Within DD-r²SCAN, the (Ta_Hf–Hᵢ) defect complex in monoclinic hafnium oxide (P2₁/c) (net magnetization 0 μB (q = +2), 1 μB (q = +1), metastable geometry for q = +1) (remark: one charge is never the lowest (negative U); the pair isn't bound at some charges; the host also self-traps holes; such values missed their lab check) is found to have a vertical luminescence energy for valence-band hole capture, initial defect charge +1 of 3.81 eV and a vertical photoionisation energy for hole release from charge state +2 of 5.68 eV.

Within DFT-r2SCAN, an Ag_Al center in aluminum nitride (AlN) (total magnetic moment 1 μB for q = -1 and 0 μB for q = -2) (remark: such energies were too low in their lab check) is found to have a vertical transition energy for radiative electron capture, initial charge state -1 of 2.21 eV, an E_opt (vertical), electron photoionization to the conduction band from charge -2 of 3.41 eV, a vertical luminescence energy for valence-band hole capture, initial defect charge -2 of 1.50 eV and a vertical photoionisation energy for hole release from charge state -1 of 2.69 eV.

The (Pt_Si–S_Si) defect complex in silicon (Si) (total magnetic moment 0 μB for q = +2 and 1 μB for q = +1) was studied in HISS (remark: such values missed their lab check), where its vertical transition energy for radiative electron capture, initial charge state +2 equals 0.89 eV, its E_opt (vertical), electron photoionization to the conduction band from charge +1 equals 1.17 eV, its vertical luminescence energy for valence-band hole capture, initial defect charge +1 equals 0.25 eV and its vertical photoionisation energy for hole release from charge state +2 equals 0.53 eV.

Within DFT-r2SCAN, the (Ge_Si–Naᵢ) defect complex in alpha-quartz silica (net magnetization 1 μB (q = 0), 0 μB (q = -1), metastable geometry for q = 0) (remark: it has rearranged away from the named sites; one charge is never the lowest (negative U); such energies were too low in their lab check) is found to have a vertical transition energy for radiative electron capture, initial charge state 0 of 2.10 eV, an E_opt (vertical), electron photoionization to the conduction band from charge -1 of 4.71 eV, a vertical luminescence energy for valence-band hole capture, initial defect charge -1 of 1.90 eV and a vertical photoionisation energy for hole release from charge state 0 of 4.51 eV.

N on O's site next to interstitial H in beta-Ga2O3 (C2/m) (on the O site with 3 Ga neighbours at a mean 1.87 Å, net spin 1 μB at charge +1 and 0 μB at charge 0, in a metastable form at charge 0) was studied in DFT-HSE06 (remark: one charge is never the lowest (negative U); such energies were too low in their lab check), where its vertical transition energy for radiative electron capture, initial charge state +1 equals 0.48 eV and its E_opt (vertical), electron photoionization to the conduction band from charge 0 equals 2.69 eV.

The (Al_Si–V_N) defect complex in beta-silicon nitride (N site, CN = 3 (Si), d_avg = 1.73 Å, M = 0 μB (q = 0), 1 μB (q = -1)) was studied in DD-r²SCAN (remark: such values missed their lab check), where its vertical transition energy for radiative electron capture, initial charge state 0 equals 1.65 eV, its E_opt (vertical), electron photoionization to the conduction band from charge -1 equals 3.95 eV, its vertical luminescence energy for valence-band hole capture, initial defect charge -1 equals 3.00 eV and its vertical photoionisation energy for hole release from charge state 0 equals 5.30 eV.

Within DFT-r2SCAN, the (Zn_Ga–V_Ga) defect complex in gallium nitride (GaN) (net magnetization 2 μB (q = -2), 1 μB (q = -3), metastable geometry for q = -3) (remark: the pair isn't bound at some charges; such energies were too low in their lab check) is found to have a vertical transition energy for radiative electron capture, initial charge state -2 of 0.14 eV, an E_opt (vertical), electron photoionization to the conduction band from charge -3 of 1.01 eV, a vertical luminescence energy for valence-band hole capture, initial defect charge -3 of 1.35 eV and a vertical photoionisation energy for hole release from charge state -2 of 2.23 eV.

Within HISS, Tc on Ti's site in rutile TiO2 (P42/mnm) (net spin 0 μB at charge +3 and 1 μB at charge +2) (remark: depends on the cell's size; such values missed their lab check) is found to have a vertical transition energy for radiative electron capture, initial charge state +3 of 2.03 eV and an E_opt (vertical), electron photoionization to the conduction band from charge +2 of 4.05 eV.